Simulation summary

Within DFT (r2SCAN), SrMgGa2Si (Imm2) is found to have a resistivity times mean free path along worst axis of 39.3 ×10⁻¹⁶ Ω m².

hexagonal Li3Sb was studied in DFT (r2SCAN), where its nearest neighbours (Li–Li) equals 2.70 Å and its nearest neighbours (Li–Sb) equals 2.70 Å.

C12H24N2O6S2V (P1) was studied in r2SCAN+rVV10, where its nearest neighbours (H–O) equals 0.99 Å, its nearest neighbours (N–H) equals 1.02 Å, its nearest neighbours (H–C) equals 1.09 Å, its nearest neighbours (C–O) equals 1.24 Å, its nearest neighbours (V–O) equals 1.60 Å and its nearest neighbours (C–S) equals 1.80 Å.

Within r2SCAN shifted to the HSE06 gap, ilmenite SnZnO3 is found to have a refractive index at long wavelengths of 1.97, an electronic permittivity of 3.87, a refractive index at 589 nm of 2.01, a birefringence at long wavelengths of 0.043, a birefringence at 589 nm of 0.043 and a Abbe number of 31.

Pt3Sr2 (Cmce) was studied in DFT (r2SCAN), where its elastic constant (C11) equals 170 GPa, its elastic constant (C12) equals 62.3 GPa, its elastic constant (C13) equals 74.7 GPa, its elastic constant (C22) equals 110 GPa, its elastic constant (C23) equals 72.1 GPa and its elastic constant (C33) equals 127 GPa.

Within r2SCAN+rVV10, C12H19N3O5 (C2) is found to have a formation energy of -0.35 eV/atom.

Within DFT (r2SCAN), AlGa3PtNi3 (R3) is found to have an elastic constant (C15) of 0.3 GPa.

BaMnBr4 (I41/amd) was studied in r2SCAN+U+rVV10, where its electron effective mass equals 1.60 m_e.

C7H10NO6P (P-1) was studied in r2SCAN+rVV10, where its electron mass (at 24° from [1−10]) equals 2.9 m_e, its electron mass (at 16° from [110]) equals 3.6 m_e and its electron mass (at 8° from the normal to the ab plane) equals 13 m_e.

Within DFT (r2SCAN), SnPtMg4 (C2/c) is found to have a plasma frequency of 3.68 eV, a rms Fermi velocity of 5.85 ×10⁵ m/s, a resistivity times mean free path of 23.2 ×10⁻¹⁶ Ω m², a lowest plasma frequency of 3.23 eV, a highest plasma frequency of 4.12 eV and a resistivity times mean free path along best axis of 19.7 ×10⁻¹⁶ Ω m².

TlCsSbF5 (Cmcm) was studied in DFT (r2SCAN), where its energy above hull equals 16 meV/atom, its cohesive energy equals 3.74 eV/atom, its density equals 5.62 g/cm³ and its formation energy with spin-orbit coupling equals -2.496 eV/atom.

Within r2SCAN+rVV10, Sn3MgCa2Te6 (C2/m) is found to have a mean Bader charge (Ca) of 1.45 e, a mean Bader charge (Mg) of 1.62 e, a mean Bader charge (Sn) of 0.78 e and a mean Bader charge (Te) of -1.14 e.

Ca8AgGa2 (C2/m) was studied in DFT (r2SCAN), where its formation energy equals -0.28 eV/atom.

Within r2SCAN+rVV10, Ag2LiNaCl4 (Pmn21) is found to have a quadrupole coupling size (Li) of 0.061 MHz, a highest NQR line (Li) of 0.031 MHz, a field gradient Vzz (Ag) of -0.97 ×10²¹ V/m² and a field gradient's asymmetry (Ag) of 0.00.

Within DFT (r2SCAN), TlRu2Th2 (Cmmm) is found to have a mean Bader basin volume (Th) of 23.1 Å³, a mean Bader basin volume (Ru) of 21.0 Å³ and a mean Bader basin volume (Tl) of 31.5 Å³.

Within r2SCAN shifted to the HSE06 gap, Rb3Ho2TmO6 (C2/m) is found to have a refractive index at 589 nm (perpendicular to the ab plane) of 1.81, a refractive index at 589 nm (along a) of 1.87 and a refractive index at 589 nm (along b) of 1.87.